Simulation summary

| crystal | symmetry | method | result | measured |
|---|---|---|---|---|
| Sr4CaO5 | #87 | HSEsol | calculated minimum vertical gap between the valence and conduction bands 4.84 eV; theoretical density 4.89 g/cm³; energy relative to competing phases 19 meV per atom | - |
| BaSrZrTiO6 | #129 | hybrid DFT (HSE06) | calculated minimum vertical gap between the valence and conduction bands 3.95 eV; theoretical density 5.76 g/cm³; energy relative to competing phases 24 meV per atom | - |
| LaThTe2Cl3 | P4/nmm | hybrid DFT (HSE06) | calculated minimum vertical gap between the valence and conduction bands 0.92 eV | - |
| Mn2V3O8 | #12 | r2SCAN+U | calculated minimum vertical gap between the valence and conduction bands 1.00 eV | - |
| CsAuTe2 | Cmcm | hybrid DFT (HSE06) | calculated minimum vertical gap between the valence and conduction bands 1.71 eV; theoretical density 4.64 g/cm³; energy relative to competing phases 22 meV per atom | - |
| LuBr3 | P63/mmc | HSE06+D3 | calculated minimum vertical gap between the valence and conduction bands 3.73 eV; theoretical density 4.88 g/cm³; energy relative to competing phases 112 meV per atom | LuBr3 (rhombohedral, R-3): density 5.17 g/cm³ |
| AgSbCl | #164 | hybrid DFT (HSE06) | calculated minimum vertical gap between the valence and conduction bands 1.21 eV | - |
| Li4PbSnS4 | #156 | HSEsol | calculated minimum vertical gap between the valence and conduction bands 1.45 eV; theoretical density 4.17 g/cm³; energy relative to competing phases 43 meV per atom | - |
| Co(BF4)F | C2/c | r2SCAN+U | calculated minimum vertical gap between the valence and conduction bands 3.75 eV | - |
| Li4Cu2S3 | P-1 | hybrid DFT (HSE06) | calculated minimum vertical gap between the valence and conduction bands 2.66 eV | - |
| PtSeS | #156 | r2SCAN+D4 | calculated minimum vertical gap between the valence and conduction bands 0.78 eV | - |
| SbTeI | #62 | hybrid DFT (HSE06) | calculated minimum vertical gap between the valence and conduction bands 1.63 eV | - |
| BaTiF6 | #166 | r2SCAN+rVV10 | calculated minimum vertical gap between the valence and conduction bands 5.16 eV | - |
| AcCl2F | C2/m | hybrid DFT (HSE06) | calculated minimum vertical gap between the valence and conduction bands 6.60 eV | - |
| TlBrO3 | #160 | hybrid DFT (HSE06) | calculated minimum vertical gap between the valence and conduction bands 5.13 eV | - |
| BiCuO2 | #11 | hybrid DFT (HSE06) | calculated minimum vertical gap between the valence and conduction bands 2.17 eV | - |